Simulation summary

Compound, Space group, Functional, Shear modulus μ [GPa], Young modulus [GPa]
WFeO3F3, R3, r2SCAN meta-GGA, 45, 89
In2CoTe4, P-3m1, r²SCAN+rVV10, 15, 39
Bi3AsTe3, P21/m, r²SCAN+D4, 21, 52
Mo2BeZnN4, P3m1, r2SCAN meta-GGA, 139, 356
TiSe2S, P21/m, r²SCAN+rVV10, 21, 53
Pt3BiO4, Pm-3n, DFT (PBEsol), 21, 60
V4GaO10, C2/m, r2SCAN meta-GGA, 22, 60
CoTaAs2, Pnma, DFT (PBEsol), 62, 164
Co2NiLiO4, Imma, r²SCAN+U, 82, 212
InPdCoZr, F-43m, r2SCAN meta-GGA, 61, 161
LiMn2Hg, Fm-3m, r2SCAN meta-GGA, 24, 64
BPO4, C2221, r2SCAN meta-GGA, 79, 159
Mn2TcB, I-4, r2SCAN meta-GGA, 107, 263
Cs4AgCu4ZnHf2F24, C2/m, r²SCAN+U, 17, 44
AlRh4FeSc2B2, P4/mbm, r2SCAN meta-GGA, 118, 299
BeMnF6, P21/c, r2SCAN meta-GGA, 20, 44
PtY2As2, R-3m, r2SCAN meta-GGA, 48, 126
N5H20KTa6Cl20, Cm, r2SCAN meta-GGA, 6, 15
MoNi3O6, R3, r2SCAN meta-GGA, 72, 190
BeFe8B15, P1, r2SCAN meta-GGA, 228, 551
Th4CdTe3, Im-3m, r²SCAN+rVV10, 21, 58
ordered Hf0.5Zr1.5Re3Zn, P3m1, r2SCAN meta-GGA, 77, 206
BaCl2F7, P1, r2SCAN meta-GGA, 8, 23
NiAg2Cl6, C2/m, r²SCAN+U, 7, 18
V2MgO4, I41/a, r²SCAN+U, 71, 187
Sn8Ca, R-3m, r2SCAN meta-GGA, 26, 64
GdTe2, P4/nmm, r2SCAN meta-GGA, 26, 67
GaCr3, Pm-3n, r2SCAN meta-GGA, 71, 169
BiNb3HfS, P4mm, r2SCAN meta-GGA, 56, 141
HfCr4Te5, P-6m2, r2SCAN meta-GGA, 27, 71
Ba4TiTa3O12, Im-3m, r2SCAN meta-GGA, 104, 258
MoB2O6, Pmn21, r2SCAN meta-GGA, 27, 61